DFT results

Task: estimate the DFT (PBEsol) result for Al1 C2 Nb1 (P6_3mc) (on the lattice of GaNbC2).
Answer: theoretical band gap E_g 0.48 eV

Task: estimate the AM05 result for Be1 S4 Zn3 (P3m1) (+2% biaxial strain in the (11-20) plane).
Answer: theoretical band gap E_g 2.32 eV

Experimentally, unstrained SrTiO3 (cubic perovskite, Pm-3m) has a band gap of 3.25 eV.
Q: What does DFT (PBEsol) give for SrTiO3 (R3m) (+1.5% biaxial strain in the (11-20) plane) (remark: doubtful: the cells may differ in a second way, such as a distortion that only some of them made, so their differences needn't come from the stated change)?
A: The theoretical band gap E_g is 2.17 eV.

Q: What does DFT (PBEsol) give for Co3 Fe1 Mn1 Ni3 (P-4m2)?
A: The theoretical band gap E_g is 0.00 eV.

In experiments on unstrained ZrN (NaCl type, Fm-3m), the band gap is 0 eV (a metal, no gap).
Q: What does DFT (PBE) give for rock-salt zirconium(III) nitride (Fm-3m) (-0.75% biaxial strain in the (001) plane)?
A: The theoretical band gap E_g is 0.00 eV.

Task: estimate the DFT (r2SCAN) result for LiBiSe2 (P4mm).
Answer: theoretical band gap E_g 0.39 eV

Q: What does DFT (PBE) give for Sr2TiNbO6 (I4/m) (+3% biaxial strain in the (001) plane, other dimensions held)?
A: The theoretical band gap E_g is 0.00 eV.

Q: What does DFT (r2SCAN) give for GeSi7C8 (Pm)?
A: The theoretical band gap E_g is 2.49 eV.

Task: estimate the PBEsol0 result for Al1 Ga2 N6 Sc3 (Cm) (-0.8% biaxial strain in the (100) plane).
Answer: theoretical band gap E_g 4.35 eV

Task: estimate the DFT (LDA) result for SnZn4SeTe4 (Cm) (remark: doubtful).
Answer: theoretical band gap E_g 0.00 eV

In experiments on unstrained SiO2 (quartz, P3121), the band gap is 9.0 eV (approximate).
Q: What does HSE06@PBE give for alpha-quartz SiO2 (P3121) (+2% biaxial strain in the (0001) plane)?
A: The theoretical band gap E_g is 7.41 eV.

When AlN (P63mc) is measured, the band gap is 6.2 eV (wurtzite, 300 K, direct).
Q: What does DFT (PBEsol) give for wurtzite aluminium nitride (P6_3mc)?
A: The theoretical band gap E_g is 4.06 eV.